{"formula": "La2MgCrO6", "sg": "C2/m", "xc": "r2SCAN+U", "total magnetic moment per atom [μ_B/atom]": 0.00}
{"formula": "BaTi6O12", "sg": "C2/m", "xc": "r2SCAN+U", "total magnetic moment per atom [μ_B/atom]": 0.11}
{"formula": "Co3Cr4(PO4)6", "sg": "P-1", "xc": "r2SCAN+U", "total magnetic moment per atom [μ_B/atom]": 0.00}
{"formula": "Mn(OH)Cl", "sg": "Pnma", "xc": "r2SCAN+U+rVV10", "total magnetic moment per atom [μ_B/atom]": 0.00}
{"formula": "Mg2MoO4", "sg": "P4122", "xc": "r2SCAN+U", "total magnetic moment per atom [μ_B/atom]": 0.00}
{"formula": "KCuF5", "sg": "Immm", "xc": "r2SCAN", "total magnetic moment per atom [μ_B/atom]": 0.00}
{"formula": "ScCr(BO3)2", "sg": "R-3", "xc": "r2SCAN+U", "total magnetic moment per atom [μ_B/atom]": 0.30}
{"formula": "CsTiI3", "sg": "C2/c", "xc": "r2SCAN+U+rVV10", "total magnetic moment per atom [μ_B/atom]": 0.00}
{"formula": "Y10Mn13C18", "sg": "I-43m", "xc": "r2SCAN", "total magnetic moment per atom [μ_B/atom]": 0.12}
{"formula": "BiIrO4", "sg": "P21/c", "xc": "r2SCAN", "total magnetic moment per atom [μ_B/atom]": 0.00}
{"formula": "Ba2Fe2OSe2F2", "sg": "I4/mmm", "xc": "r2SCAN", "total magnetic moment per atom [μ_B/atom]": 0.00}
{"formula": "Ba3Ru2O7", "sg": "I4/mmm", "xc": "r2SCAN", "total magnetic moment per atom [μ_B/atom]": 0.34}
{"formula": "BiRuO5", "sg": "P1", "xc": "r2SCAN+rVV10", "total magnetic moment per atom [μ_B/atom]": 0.00}
{"formula": "Cu2NiMn3O8", "sg": "R-3m", "xc": "r2SCAN+U", "total magnetic moment per atom [μ_B/atom]": 0.50, "observed": "CuNi0.5Mn1.5O4 (alloy, spinel): saturation moment per atom 0.45 μB (4.2 K)"}
{"formula": "Ba3Hf2MoO9", "sg": "C2/m", "xc": "r2SCAN+U", "total magnetic moment per atom [μ_B/atom]": 0.00}
{"formula": "Fe2Al3Si", "sg": "Fd-3m", "xc": "r2SCAN", "total magnetic moment per atom [μ_B/atom]": 0.00}
{"formula": "BaEu2PtO5", "sg": "P-4b2", "xc": "r2SCAN", "total magnetic moment per atom [μ_B/atom]": 1.33}
{"formula": "Cu2Mg11O13", "sg": "C2/m", "xc": "r2SCAN", "total magnetic moment per atom [μ_B/atom]": 0.00}
{"formula": "IrMoO6", "sg": "P21/c", "xc": "r2SCAN", "total magnetic moment per atom [μ_B/atom]": 0.00}
{"formula": "BaIr2O6", "sg": "P-31m", "xc": "r2SCAN", "total magnetic moment per atom [μ_B/atom]": 0.00}
{"formula": "Sr4MnTaO8", "sg": "Cmmm", "xc": "r2SCAN+U", "total magnetic moment per atom [μ_B/atom]": 0.00}
{"formula": "Sr2BiFeO6", "sg": "P21/c", "xc": "r2SCAN+U", "total magnetic moment per atom [μ_B/atom]": 0.00}
{"formula": "ilmenite-type NaMnCl3", "xc": "r2SCAN+U", "total magnetic moment per atom [μ_B/atom]": 0.00}
{"formula": "TlCu(SeO4)(OH)", "sg": "P21/m", "xc": "r2SCAN+rVV10", "total magnetic moment per atom [μ_B/atom]": 0.00}